Compound  Symmetry  Case  Functional  Remark  Surface energy [J/m2]
Rh2NiSn  Fm-3m  (110) surface, 4.3 Å film  PBEsol+SOC  -  1.69
IrCuB(100) surface  Fdd2  8.6 Å film  MS-PBEl  doubtful: it includes the strain energy of another functional's geometry  2.15
Nb4AlC2As(11-20) surface  P-6m2  8.0 Å film  PBEsol  -  2.67
YMnFeSi2(100) surface  I-4m2  5.8 Å film  PBEsol  -  2.36